Compound, Space group, lab value, Method, Result
LiMgB, "P6_3/mmc, hexagonal", -, r2SCAN meta-GGA, ρ_calc 1.57 g/cm³; decomposition energy ΔEd (compound minus competing phases) 33 meV per atom; cohesive energy Ec 3.28 eV/atom; total density of states (TDOS) at EF 0.21 per eV per atom
LiAgAs2S4, P1, -, r2SCAN meta-GGA, cell volume per atom 20.7 A^3/atom
Heusler YPd2Sn, -, -, r2SCAN meta-GGA, net spin moment 0.00 Bohr magnetons per atom
bcc chromium, -, bulk modulus 160 GPa (298 K), r2SCAN meta-GGA, K0 108 GPa
PrRe2Os2B4, P-4, -, DFT (PBE), ρ_calc 13.18 g/cm³; decomposition energy ΔEd (compound minus competing phases) 33 meV per atom; total density of states (TDOS) at EF 0.45 per eV per atom
Cs2MnCl5, "Pnma, orthorhombic", -, r2SCAN+U, formation enthalpy -1.82 eV/atom
cesium tribromide (CsBr3), "I4/mcm, tetragonal", -, r2SCAN+rVV10, calculated VBM–CBM gap 2.34 eV
Mn2GeTe3, "Pmn2_1, orthorhombic", -, r2SCAN+rVV10, cell volume per atom 28.8 A^3/atom
NiI4, "C2/m, monoclinic", -, r2SCAN+rVV10, ρ_calc 5.63 g/cm³; cohesive energy Ec 2.27 eV/atom
TiCl, P-3m1, -, vdW-DF-cx, net spin moment 0.00 Bohr magnetons per atom
Na4CaMo2S6, "C2/m, monoclinic", -, r2SCAN meta-GGA, formation enthalpy -1.24 eV/atom
KYbLuF6, "P-6, hexagonal", -, r2SCAN meta-GGA, cell volume per atom 13.0 A^3/atom